With DFT (PBE), we obtain for tetragonal BrClF2Pb2 (space group #99) (-1.5% uniaxial strain along [100]) a conduction-band effective mass of 0.46 m₀.

Calculations on Sr2TiGeO6 (space group Fm-3m) with DFT (PBE) (remark: doubtful) yield a conduction-band effective mass of 1.67 m₀.

With DFT (r2SCAN), we obtain for orthorhombic Hf2O6RbSc (space group #38) (at 2.5 GPa) (remark: doubtful) a conduction-band effective mass of 2.04 m₀.

Calculations on 10H-zinc sulfide (space group #186) (-3% uniaxial strain along [1-100], other dimensions held) with DFT (PBEsol) yield a conduction-band effective mass of 0.18 m₀. When unstrained ZnS (hexagonal (C6v)) is measured, the electron mass is 0.28 m_e (single crystal).

Calculations on HfSiO4 (space group P-6m2) (-4.5% biaxial strain in the (0001) plane, other dimensions held) with r²SCAN+rVV10 yield a conduction-band effective mass of 0.69 m₀.

With DFT (LDA), we obtain for MgZnTe2 (space group P3m1) (-1.2% biaxial strain in the (0001) plane) a conduction-band effective mass of 0.12 m₀.

Calculations on monoclinic BaC2Cl2N2S2Sn (space group #6) (+1.6% biaxial strain in the (001) plane) with DFT (PBEsol) yield a conduction-band effective mass of 0.87 m₀.

Calculations on triclinic H2O5SZn (space group #2) (-1.2% biaxial strain in the (100) plane) with DFT (r2SCAN) yield a conduction-band effective mass of 0.49 m₀.

Calculations on GeSiO4 (space group F-43m) with DFT (PBE) yield a conduction-band effective mass of 0.48 m₀.

With DFT (PBE), we obtain for Y3Si6N11 (space group P4bm) (-1% uniaxial strain along [001]) a conduction-band effective mass of 1.89 m₀.

Calculations on orthorhombic tridymite (SiO2) (space group C2221) (+3% uniaxial strain along [010]) with GLLB-SC yield a conduction-band effective mass of 0.60 m₀. Experimentally, SiO2 (amorphous) has an electron mass of 0.5 m_e (film, tunnelling effective mass, thermally grown thin oxide, Fowler-Nordheim tunnelling).

Calculations on trigonal ordered ZnS0.75Se0.25 (space group #156) (+2% uniaxial strain along [0001]) with GLLB-SC yield a conduction-band effective mass of 0.19 m₀.

With DFT (PBEsol), we obtain for monoclinic BiCaScSe2Te2 (space group #10) (remark: doubtful) a conduction-band effective mass of 0.45 m₀.

Calculations on tetragonal Cl2CuF2Lu (space group #99) with vdW-DF-cx yield a conduction-band effective mass of 0.37 m₀.

With PBE+D3, we obtain for hexagonal ordered In0.5Ga0.5S (space group #187) a conduction-band effective mass of 0.15 m₀.

Calculations on cubic spinel zinc indium sulfide with DFT (PBEsol) yield a conduction-band effective mass of 0.12 m₀.